IrF2 adsorbate on Ir(100) | r2SCAN+rVV10//rev-vdW-DF2 (remark: the same calculation in rev-vdW-DF2 missed its lab check; some starts fell apart, so it may be short-lived) | formation energy with Ir(s), HF(g) and H2(g) as reference states: 0.41 eV
monoclinic hafnium dioxide [P2_1/c, #14], complex of substitutional tin on the hafnium site and a copper interstitial defect, charge 0, spin 1/2, about C1 symmetry, nucleus: Sn with 5 O at 2.03 to 2.21 Å and 1 Cu at 2.45 Å, part of the defect and with the most spin | r2SCAN on HSE06 geometries (remark: this charge is never the stable one; the isotropic part lacks core polarization) | a_iso(¹¹⁹Sn): -20690 MHz | ¹¹⁹Sn dipolar hyperfine coupling T (A∥ = a_iso + 2T): -119 MHz
w-aluminum nitride, complex of substitutional boron on the aluminum site and a nitrogen self-interstitial, charge q = +1, electron spin 1, symmetry ≈ Cs | HSE (remark: such values missed their lab check; the ground state is unsure; not corrected for spin contamination; values under 150 MHz may be the supercell's) | ZFS parameter D (spin-spin only): 16974 MHz | magnitude of the transverse zero-field splitting from dipolar spin-spin coupling alone: 136 MHz
ferroelectric Pca2_1 Hf0.5Zr0.5O2(111) film sandwiched between Ru(0001) electrodes under short-circuit conditions, 6 cation planes thick, ordered alloy, hcp Ru strained to fit the film, abrupt single-domain model, polarization counted from cubic fluorite, with Zr in place of all the outermost cations at its top interface, polarized toward the top interface | TASK on r2SCAN+rVV10 geometries (remark: not checked against measurements) | electric field across the film thickness (negative when opposing the polarisation): 1.9 MV/cm
rutile stannic oxide [P4_2/mnm, #136], complex of substitutional indium on the tin site and substitutional indium on the tin site, charge 0, spin 1, about Cs symmetry, nucleus: O with 2 Sn at 2.16 to 2.18 Å and 1 In at 2.30 Å, 3.33 Å from the atom with the most spin | r2SCAN on HSE06 geometries (remark: in a test radical the isotropic part was over 25% off the all-electron value) | isotropic hyperfine parameter a for ¹⁷O: -42.2 MHz | anisotropic ¹⁷O hyperfine coupling constant b (A∥ = a + 2b): -53.8 MHz
Rh4 cluster adsorbed on the clean (001) surface of monoclinic WO3, best structure from the search, no reaction with the substrate | r2SCAN+rVV10 (remark: this method missed its lab check; an atom lies within the surface) | binding energy of one atom to the rest of the adsorbed cluster, relative to an isolated adatom (positive if bound): 0.79 eV
reactant-side complex (gas-phase ligand exchange, GeH2Cl2 + AlH3 → GeH3Cl + AlH2Cl), 2S+1 = 1 | r2SCAN-D4//ωB97X-D3(BJ) (remark: not checked against measurements) | enthalpy change from the free reactants at 298 K: -46.1 kJ mol⁻¹
O vacancy near the interface of SiO2 on the ±c polar faces of 4H-SiC, 3.5 Å into the amorphous SiO2 from interface 1, the Si face, (0001), of 4H-SiC against SiO2, total charge 0, reaction: Si-Si + NH3 → Si-NH2 + H-Si | HSE (remark: one path at one site in one model; the bonds that change differ from those named; more than one step, with one saddle converged; not checked against measurements) | relative energy of the transition state (zero: separated neutral site and NH3 gas molecule): 3.36 eV
NbC (niobium(IV) carbide) [Fm-3m, #225], zinc diffusion by exchange with a vacancy, substitutional on the Nb site, paired with V_Nb | optB86b-vdW on r2SCAN geometries (remark: not checked against measurements) | binding energy of the solute–vacancy pair (positive values mean binding): -0.07 eV
hydroxylated hexagonal La2O3(0001), with 10.0 OH per nm², C atom (in C2H3O2; bonded to 2 O and C) of the adsorbed product of the step OH* + AcOH → OAc* + H2O, coverage 0.83 per nm² | PBEsol ΔSCF on r2SCAN+rVV10 geometries (remark: not checked against measurements; one of several forms of this termination; the surface is metastable, as it has a lower form; the product may have lower forms; a little less sure, as it converged slowly) | ΔBE(C 1s) vs. C bonded to 2 O and C in AcOH(g): -2.67 eV
diffusion of yttrium in bulk rhodium | r²SCAN (remark: this method missed its lab check) | Arrhenius activation energy for diffusion, including any point-defect formation term: 3.13 eV
clean C54-TiSi2(001), N atom (bonded to 2 C and Hf; one of 2 alike) of intact adsorbed Hf(NEtMe)4, coverage 0.64 × 10¹⁴ cm⁻² | r2SCAN on r2SCAN+rVV10 geometries (remark: the thin slab distorts; the surface is metastable, as it has a lower form; the hole is probably overscreened in this small cell; a charge-transfer final state, so the main line may lie higher) | QTAIM charge of N in the presence of the core hole, including the hole's charge: -1.18 e | increase in the adsorbate's Bader electron population with the core hole (an overestimate of the charge transfer): 0.60